First-principles data

scandium titanium carbide ScTi₃C₄ (R-3m, no. 166), (01-15) surface by DFT (r2SCAN) → surface energy σ 2.12 J/m^2
Ir₂As₂TeSe (P2₁, no. 4) by r²SCAN+rVV10 → magnetization M 0.00 μ_B/atom
barium niobium oxide BaNb₂O₆ (Pbam, no. 55), H in an interstitial position (Hᵢ) by r²SCAN, against HSE06's band edges → donor ionisation energy (E_C − E_D) 0.34 eV, deepest defect transition level, from the nearer of the VBM and CBM 0.34 eV, acceptor level above the VBM 3.74 eV, formation energy of H_i⁺ at the VBM relative to H₂ gas -2.11 eV
Li₃Ca₃Pr₃Mg₁₇Zn₃ (R3m, no. 160) by DFT (r2SCAN) → cell volume per atom 24.3 A^3/atom
indium nitride InN (P6₃mc, no. 186) by the study of doping limits (r²SCAN+rVV10, against HSE06's band edges) → p-type Fermi level limit above E_v 0.04 eV, n-type doping limit below the conduction band minimum -3.08 eV
lithium yttrium gallium oxide Li₃YGa₂O₆ (P-31m, no. 162) by r²SCAN+rVV10 → formation energy from the elements -2.30 eV per atom
GaTiO₃F (P4₂/m, no. 84) by DFT (r2SCAN) → cell volume per atom 10.4 A^3/atom
KSc₂Ti₂B₆O₂ (P-3m1, no. 164) by DFT (r2SCAN) → shear modulus 118 GPa, elastic modulus (E) 289 GPa
cesium silver vanadium selenide CsAg₂VSe₄ (Ama2, no. 40) by DFT (r2SCAN) → ε_∞ (r2SCAN) 5.92
silver scandium telluride AgScTe₂ (P3m1, no. 156) by HSE06 with spin-orbit coupling → offset of the lowest direct bandgap above the fundamental bandgap (HSE06 hybrid functional with spin–orbit interaction) 0.55 eV, HSE06 band gap reduction due to spin-orbit coupling 0.31 eV
hafnium telluride Hf₃Te₂ (I4/mmm, no. 139) by DFT (r2SCAN) → shear modulus 29 GPa, elastic modulus (E) 70 GPa
HgCrMo₆Si₁₄N₂₈ (P-6, no. 174) by DFT (r2SCAN) → formation energy from the elements -1.04 eV per atom
lanthanum beryllium silicide La₂Be₃₀Si₃ (P-6, no. 174) by DFT (r2SCAN) → shear modulus 111 GPa, elastic modulus (E) 248 GPa
Nd₂Ge₂O₇ (Fd-3m, no. 227) by DFT (r2SCAN) → shear modulus 107 GPa, elastic modulus (E) 273 GPa
PbBi2Sc2SnO12 (Cmm2) by r²SCAN+rVV10 → formation energy from the elements -1.96 eV per atom
Ag8Te (P4/nmm) by r²SCAN+rVV10 → magnetization M 0.00 μ_B/atom
Mg4W3TeO16 (C2), (001) surface by DFT (r2SCAN) → surface energy σ 0.79 J/m^2
Lu2Sc4WN8 (Cm), temperature: 1600 by PET-MAD, by classical dynamics → mean CLTE, 300 K to 1600 K (MD, universal potential) 11.7 ppm/K
Ni₄GeSi₇ (P-43m, no. 215) by DFT (r2SCAN) → density ρ 5.25 g/cm³, decomposition energy ΔE_d (compound minus competing phases) 36 meV/atom, E_coh per atom 4.90 eV per atom, Fermi-level density of states 0.29 per eV per atom
Tc-Ni-Pd compound Tc₃NiPd₂ (P2₁/m, no. 11), (010) surface by RPBE (remark: on (010), nearest to Tc, at a higher saddle than the lowest, with the bond at 1.30 Å) → RPBE transition-state energy for O₂ dissociation -0.63 eV
Li₂Zn₅RuMo₁₆O₅₆ (P1, no. 1) by DFT (r2SCAN) → calculated E_g 1.29 eV
Sr₄YO₄N (I4/m, no. 87) by DD-RSH-CAM with spin-orbit coupling → calculated energy by which the lowest direct gap exceeds the band gap with the DD-RSH-CAM functional 0.00 eV
Sr₄La₁₂Ni₁₆Sn₂₉Sb₃ (Cmm2, no. 35) by DFT (PBEsol) → magnetization M 0.00 μ_B/atom
Si₂S₃Cl₂ (C2/m, no. 12) by optB86b-vdW → density ρ 1.99 g/cm³, decomposition energy ΔE_d (compound minus competing phases) 34 meV/atom
lanthanum iridium oxide La₃IrO₆ (P2₁/c, no. 14) by hybrid DFT (HSE06) → calculated E_g 3.38 eV
platinum telluride Pt₇Te (Fm-3m, no. 225) by r²SCAN+rVV10 → density ρ 19.49 g/cm³, decomposition energy ΔE_d (compound minus competing phases) 166 meV/atom, E_coh per atom 5.60 eV per atom, Fermi-level density of states 1.37 per eV per atom
Sr₇Si₂₁N₃₂ (Pm, no. 6) by DFT (r2SCAN) → cell volume per atom 12.1 A^3/atom
Y-Os-Ir compound Y₂OsIr₃ (R-3m, no. 166), (01-15) surface by DFT (r2SCAN) → vacuum work function 3.81 eV
Bi₂SiO₄(SO₄) (I-4, no. 82) by DD-RSH-CAM with spin-orbit coupling → calculated E_g 4.45 eV
lithium aluminum nitride LiAlN (P-3m1, no. 164) by hybrid DFT (HSE06) → calculated E_g 1.25 eV
K₅Mo₄SbO₁₆ (P-1, no. 2), start: r²SCAN by G0W0 from r²SCAN → G0W0-corrected r2SCAN minimum direct band gap 5.67 eV, smallest vertical gap minus band gap by single-shot GW on r2SCAN orbitals 0.02 eV
Sc-Pd-Sn compound Sc₄Pd₃Sn (Im-3m, no. 229) by DFT (r2SCAN) → cell volume per atom 19.1 A^3/atom